Calculated properties

[DFT-r2SCAN] amorphous InGaZnO4, O atom (bonded to 1 In, 1 Ga and 2 Zn; 3.70 Å from the defect) at interstitial H (charge -1; as a hydroxyl; nearest metals Ga at 2.3 Å, Ga at 2.4 Å, Zn at 2.4 Å, In at 2.6 Å and Zn at 2.7 Å) (remark: such values missed their lab check; a learned potential made the glass; it may ionize in a larger cell; metals trap two of the electrons, and in HSE06 such forms are almost never as stable as charge +1; includes a lasting rearrangement of the glass): quadrupole coupling C_Q of ¹⁷O = 1.77 MHz, field-gradient asymmetry η = 0.44
[HSE06 on r²SCAN geometries] amorphous In-Ga oxide (In:Ga = 1:1), O atom (bonded to 2 In and 1 Ga at 1.85 to 2.23 Å), defect-free, quenched sample 3 (remark: such values missed their lab check; a learned potential made the glass): quadrupole coupling C_Q of ¹⁷O = -4.51 MHz